intermetallic LuZrSn [Pnma] was studied in r²SCAN, where its magnetic moment equals 0.50 μB per atom.
Ti4MoAl3 [I4/mmm] was studied in r²SCAN, where its magnetic moment equals 0.00 μB per atom.
Within r2SCAN+U, sodium iron fluoride (NaFe2F6) [Pc] is found to have a magnetic moment of 0.11 μB per atom.
As3POS5 [P21/m] was studied in r2SCAN+D4, where its magnetic moment equals 0.00 μB per atom.
Within r²SCAN, AlOsO4 [Cmmm] is found to have a magnetic moment of 0.00 μB per atom.
Rb2MnBr4 [I4/mmm] was studied in r2SCAN+U, where its magnetic moment equals 0.00 μB per atom.
intermetallic Th2ZrPt3Sn3 [Cm] was studied in r²SCAN, where its magnetic moment equals 0.00 μB per atom.
Within r2SCANh, calcium magnesium sulfide (CaMg3S4) [Pmn2_1] is found to have a magnetic moment of 0.00 μB per atom.
Within r²SCAN, intermetallic NbRu [P4/mmm] is found to have a magnetic moment of 0.00 μB per atom.
Within GGA-PBE, magnesium nickel ruthenium boride (MgNiRuB2) [F222] is found to have a magnetic moment of 0.00 μB per atom.
intermetallic K4PdSn4 [P4_2/n] was studied in GGA-PBE, where its magnetic moment equals 0.00 μB per atom.
potassium barium manganese silicide (K4Ba2MnSi2) [Amm2] was studied in r²SCAN, where its magnetic moment equals 0.01 μB per atom.
Within r²SCAN, cobalt aluminum oxide (CoAlO3) [R32] is found to have a magnetic moment of 0.00 μB per atom.
Within r²SCAN, MgCdMnTe3 [P3m1] is found to have a magnetic moment of 0.00 μB per atom.
copper tungsten sulfide (Cu2WS4) [P-42c] was studied in r²SCAN, where its magnetic moment equals 0.00 μB per atom.
Within r2SCANh, barium aluminum sulfide (BaAl4S7) [Cmm2] is found to have a magnetic moment of 0.00 μB per atom.
Within r²SCAN, lithium nickel fluoride (LiNi2F5) [I4_1/amd] is found to have a magnetic moment of 0.00 μB per atom.
Mn3CN [C2/m] was studied in r²SCAN, where its magnetic moment equals 0.00 μB per atom.
lithium hafnium oxide (Li2Hf4O9) [C2/m] was studied in HSE06, where its magnetic moment equals 0.00 μB per atom.
SrSO4 [I4_1/a] was studied in GGA-PBE, where its magnetic moment equals 0.00 μB per atom.
Within r²SCAN, rubidium strontium sulfide (Rb34Sr7S24) [P1] is found to have a magnetic moment of 0.00 μB per atom.
Within r2SCAN+rVV10, TcCl3 [P-62m] is found to have a magnetic moment of 0.00 μB per atom.
calcium palladium antimonide (CaPdSb) [P6_3/mmc] was studied in r²SCAN, where its magnetic moment equals 0.00 μB per atom.
lithium cadmium germanide (Li2CdGe) [Pmmn] was studied in r²SCAN, where its magnetic moment equals 0.00 μB per atom.